First-principles data

When the (101̄1) Al1 Zn4 surface (R3̄m) (9.6 Å film) is calculated with DFT (LDA) (remark: doubtful: it includes the strain energy of another functional's geometry), the γ_surf is 1.0 J/m2.

We ran r2SCAN+D3(BJ)+SOC on the (100) Cu2 In1 Sc2 surface (P4/mbm) (7.1 Å film) (remark: doubtful) and found that its density of electronic states g(E) within roughly 0.2 eV on either side of the Fermi level is 0.921 states/eV per atom.

We ran DFT-r2SCAN on the (001) surface of CaPtGe (P21/c) (10.5 Å film) and found that its γ_surf is 1.4 J/m2.

When the (110) Gd1 Pt1 Si1 surface (I4₁md) (7.2 Å film) is calculated with DFT-r2SCAN, the magnetization M is 2.4 μ_B/atom.

We ran DFT-HSE06 on Cu1 Pd4 (Fmmm) and found that its computed E_g is 0.0 eV.

We ran HSE12s on Al4 Co1 Ir1 Rh1 (Amm2) and found that its atomic volume is 14 Å³/atom.

When Ag1 Pt1 Y2 (P4/mmm) is calculated with PET-OMAD-S (machine-learned potential), the atomic volume is 22 Å³/atom.

When the (100) Cu1 O3 Y1 surface (Pnma) (9.3 Å film) is calculated with HSE12, the computed minimum direct band gap is 2.268 eV.

When Cl substituting for Se in a sheet of Mg2SeI2 (1 in 9) is calculated with DFT-HSE06, the electron affinity is 3.1 eV.

We ran WC on As4 Cd5 Cs2 P2 Zn3 (Fmm2) (remark: doubtful: it includes the strain energy of another functional's geometry) and found that its energy of mixing ΔE_mix (reference states: CsZn₄PAs₂ and CsCd₄PAs₂, both in space group P4/mmm) is 24.11 meV/atom.

We ran DFT-r2SCAN on a neutral Mn vacancy in Li2MnZrSe4 (P2/m) (32-atom cell) (remark: not the ground state) and found that its density of electronic states g(E) within roughly 0.4 eV on either side of the Fermi level is 0.155 states/eV per atom, its spin polarisation of the electronic states near the Fermi level is 95.42 %, its total magnetic moment per cell is 13 μB and its maximum local spin moment is 4.268 μB.

We ran PBEsol+D3(BJ) on the (001) Ba1 Ca1 Sn1 surface (Pnma) (4.8 Å film) and found that its E_vac − E_VBM is 1.2 eV.